Computed values

Nb4Pt (1 0 0) (Fmmm), 6.9 Å film; hybrid DFT (HSE06); calculated E_gap 0.00 eV
Cd4HgS4Se (Cm), neutral S vacancy defect (site 1 of 4), 30-atom cell, from the pure elements; LAK (remark: doubtful: it includes the strain energy of another functional's geometry); ΔEf 2.79 eV
PtTa8 (1 0 0) (I4/mmm), 14.4 Å film; hybrid DFT (HSE06); electron work function 3.91 eV
PbSnSTe (P-1), As substituting for Te (next to 4 Pb and 2 Sn), 1 in 8; DFT (LDA) (remark: doubtful: it includes the strain energy of another functional's geometry); substitution energy E_sub 0.72 eV
CrNb2TaW4 (C2/m); PET-OMat-S (machine-learned potential); atomic volume 16.4 Å³ per atom
AlGa3Te10 (Cm); r²SCAN+rVV10; E_mix (ref. Ga2Te5 and Al2Te5, both Cmc21) 1.139 meV per atom
Sc3NbO (R-3m), Sn substituting for Nb, 1 in 7; r²SCAN+D3(BJ)-ATM; substitution energy E_sub -3.51 eV
ordered Cs2S0.5Se0.5 (R-3m), N at the S position, 1 in 4; MS-B86bl; net μ_spin per cell 1.002 Bohr magnetons; max. atomic spin moment ms 0.605 Bohr magnetons
Mg2YCu9 (C2/m), neutral Cu-on-Mg antisite, 36-atom cell, from the pure elements; PET-MAD-S 1.6 (machine-learned potential); ΔEf 0.88 eV
CrNi3Te4 (P-43m), neutral B in an interstitial position, 32-atom cell; PBEsol+DMFT; largest persistent d-electron local moment in the paramagnet 0.575 Bohr magnetons; largest equal-time local magnetic moment of any d shell 2.208 Bohr magnetons
Ni7PtSn8 (P-3m1); hybrid DFT (HSE06); DOS within ~0.4 eV of EF 0.342 states/eV per atom
AlGe2Pt7 (I4/mmm); MACE-MPA-0 (machine-learned potential); K0 196 GPa